{"compound": "3C-SiC (F-43m) with P on 6.25% of the Si sites (3.0×10²¹ cm⁻³)", "system": "periodic array of neutral dopants, at the undoped r2SCAN lattice, no spin-orbit coupling", "method": "HSE06 on r2SCAN geometries", "remark": "not checked against measurements", "Fermi level above the conduction band edge (undoped host with as many electrons in rigid bands) [eV]": 0.983, "density of states at the Fermi level (undoped host with as many electrons in rigid bands) [per eV per cm³]": 5.4e+21}
{"compound": "the reaction CNH* → CN* + H* on Si/Ti-terminated Ti5Si3(0001)", "method": "r2SCAN+rVV10//rev-vdW-DF2", "remark": "not checked against measurements; run without spin, with rev-vdW-DF2's change with spin added; the program warned about an electronic state", "reaction energy (each species adsorbed separately) [eV]": -1.31}
{"compound": "the gas-phase abstraction Mo(N(CH3)2)4 + OH → Mo(CH3NCH2)(N(CH3)2)3 + H2O", "method": "ωB97M-V//ωB97X-D3(BJ)", "remark": "spin-contaminated", "Eckart tunneling factor at the highest transition state (100 °C)": 1, "Eckart tunneling factor at the highest transition state (200 °C)": 1, "Eckart tunneling factor at the highest transition state (300 °C)": 1, "Eckart tunneling factor at the highest transition state (400 °C)": 1}
{"compound": "MoCl5 adsorption complex on clean W(110)", "system": "coverage 0.88 per nm², reacted: split into MoCl2 (on W) and 3 × Cl (on W), 3 Mo-Cl bonds opened", "method": "vdW-DF2", "remark": "the same calculation in r2SCAN+rVV10 missed its lab check; other products may be lower", "reactive adsorption energy from the gas (negative if exothermic) [eV]": -6.60}
{"compound": "polar orthorhombic ZrO2", "system": "zirconium-site scandium", "method": "DD-RSH-CAM", "remark": "this method missed its lab check", "highest stable charge [e]": 1, "lowest stable charge [e]": -1}
{"compound": "one N atom replacing one O atom in a-InGaZnO4 cooled at a rate of 3 K ps⁻¹", "system": "O site with d(O–Zn) = 1.98 Å and d(O–In) = 2.15, 2.17, 2.19 Å in the defect-free cell, εF at CBM, μ = ½E(N2) and ½E(O2)", "method": "DD-PBE0", "remark": "a learned potential made the glass; not checked against measurements, and a related check on crystals missed; a single hole may be bound too weakly; one site in one model", "formation energy (charge 0) [eV]": 5.22}
{"compound": "Cl/O/Mo(110) (14.3 Cl nm⁻² adsorbed after ½ ML O in threefold hollows with 2×1 order)", "system": "removal of one surface atom as MoOCl4(g), A = 1.12 nm² per surface cell", "method": "rev-vdW-DF2//r2SCAN+rVV10", "remark": "not checked against measurements; a rebuilt layer, which a real surface needn't reach; an upper bound", "removal energy (at the easiest site found, with any ligands taken from the surface) [eV]": 2.04}
{"compound": "the reaction Ru(acac)3* → Ru(acac)2* + acac* on Ru(0001) precovered with 0.6 acac per nm²", "system": "1.59 nm² cell, acac: acetylacetonate", "method": "optB88-vdW//rev-vdW-DF2", "remark": "the same calculation in rev-vdW-DF2 missed its lab check on clean surfaces' barriers; the barrier may be too high, as the path starts above the reactants' lowest state; DFT didn't follow the whole path; the clean surface's value is doubtful", "energy of the transition state less that on the clean surface, both relative to the gas [eV]": 0.60}
{"compound": "outward hopping of O at the Si termination of TaSi2(10-12)", "system": "1.0 × 10¹⁴ O atoms/cm², migration from the most favorable site 2.15–4.3 Å deep to the most favorable one no deeper than 2.15 Å", "method": "BEEF-vdW on rescaled rev-vdW-DF2 geometries", "remark": "not checked against measurements", "overall barrier (without zero-point energy) [eV]": 0.09}
{"compound": "alpha-GaN", "system": "molybdenum interstitial, μ_tot(q = +4) = 0 μB, μ_tot(q = +3) = 1 μB, q = +3 in a metastable atomic configuration", "method": "HSE06 hybrid DFT", "mass-weighted displacement ΔQ between the charge states (+4/+3) [amu^½ Å]": 3.01, "largest displacement of an atom between the charge states (+4/+3) [Å]": 0.18}
{"compound": "gaseous ReOCl3", "system": "name: trichlorooxorhenium", "method": "ωB97M-V//ωB97X-D3(BJ)", "Re 5d share of the orbital emptied by vertical ionization [%]": 55, "Cl 3p share of the orbital emptied by vertical ionization [%]": 36, "O 2p share of the orbital emptied by vertical ionization [%]": 6, "root-mean-square radius of the orbital emptied by vertical ionization [Å]": 1.8}
{"compound": "amorphous In-Ga-Zn-O (In:Ga:Zn = 1:1:4)", "system": "O atom (bonded to 1 In and 3 Zn; 3.44 Å from the defect) at interstitial H (charge +1; as a hydroxyl; nearest metals Ga at 2.5 Å, Zn at 2.5 Å, Zn at 2.5 Å, Zn at 2.6 Å and Zn at 2.9 Å)", "method": "r2SCAN meta-GGA", "remark": "such values missed their lab check; a learned potential made the glass", "quadrupole coupling C_Q of ¹⁷O [MHz]": -1.98, "field-gradient asymmetry η": 0.77}
{"compound": "the gas-phase dissociation WO2(NMe2)⁻ → WO2 + NMe2⁻", "method": "ωB97M-V//ωB97X-D3(BJ)", "remark": "not checked against measurements; spin-contaminated", "dissociation energy at 0 K [eV]": 5.64}
{"compound": "single Mo adatom at an A step (with a square microfacet) of Rh(111)", "method": "transition-state theory on RPBE with PBEsol's prefactor", "remark": "the same calculation in r2SCAN+rVV10 missed its lab check on barriers; the adatom is metastable, as it's lower once it enters or rearranges the surface", "rate per path of hopping along the step's foot (25 °C) [s⁻¹]": 0.14, "rate per path of hopping along the step's foot (100 °C) [s⁻¹]": 72, "rate per path of hopping along the step's foot (250 °C) [s⁻¹]": 87000, "rate per path of hopping along the step's foot (400 °C) [s⁻¹]": 4.5e+06}
{"compound": "CaCdGe", "space_group": "P-62m", "system": "r2SCAN structure", "method": "LAK", "remark": "its Fermi surface is small, so slight doping could change this greatly", "mean Fermi velocity [×10⁵ m/s]": 4.28}
{"compound": "amorphous SiO2 with one OH group to six Si (modelled as Si36O75H6)", "system": "one CH4 molecule, at one cell's bottleneck, in a ring of 7 Si and 7 O atoms, centred 2.1 Å from the nearest atom of the undisturbed glass, closest contact H to O 2.04 Å", "method": "rev-vdW-DF2 on r2SCAN+rVV10 geometries", "remark": "not checked against measurements; the glass is a bond-switching model; counted from a lower form of the glass; a lower path may be missing", "barrier to permeation (highest point of the easiest path through the glass, relative to the free gas) [eV]": 1.76, "barrier to diffusion (highest point of the easiest path through the glass, relative to the lowest site) [eV]": 2.00}